DFT results

Task: estimate the r²SCAN result for VWN3 (No. 156).
Answer: largest atomic moment 0.25 μB, magnetisation 0.01 T, size of the spin polarisation at Fermi level 24 % and lead of parallel spins over the best other order 13 meV per magnetic atom

Q: What does r²SCAN+U give for NiAl3O4(OH)4 (No. 4)?
A: The energy of formation is -2.2 eV/atom.

Q: What does r²SCAN+U+rVV10 give for TiF4 (titanium(IV) fluoride) (No. 113)?
A: The energy of formation is -3.6 eV/atom.
In the lab, TiF4 (Pnma) shows a formation enthalpy of -1650 kJ/mol (298 K).

Q: What does r²SCAN+rVV10 give for Ni2Sc2Te5 (No. 2) (remark: the magnetic order is undecided)?
A: The net moment is 0.0 μB/atom.

Q: What does r²SCAN give for Mn2ZnGaGe2 (No. 99)?
A: The bulk modulus is 73 GPa.

Q: What does r²SCAN give for B6P (boron subphosphide) (No. 63)?
A: The density is 2.60 g/cm³, the energy above competing phases is 10 meV/atom and the cohesive energy is 6.11 eV/atom.
Experimentally, B6P (boron carbide type, R-3m) has a density of 2.599 g/cm³ (300 K, pycnometric).

Task: estimate the r²SCAN+rVV10 result for V2OS3 (No. 6).
Answer: volume 15 Å³/atom

Q: What does r²SCAN give for SmCr2Si2 (No. 129)?
A: The density is 5.65 g/cm³, the energy above competing phases is 203 meV/atom and the states at Fermi level is 0.38 per eV per atom.

Task: estimate the r²SCAN result for ScTa6Ge (No. 63).
Answer: volume 18 Å³/atom

Q: What does r²SCAN give for Co6Ir (No. 12)?
A: The net moment is 1.8 μB/atom.

Q: What does r²SCAN give for Ti3Se (No. 223)?
A: The shear modulus is 35 GPa and the Young's modulus is 96 GPa.

Q: What does r²SCAN give for BaCuGaP2 (No. 119)?
A: The calculated band gap is 0.0 eV.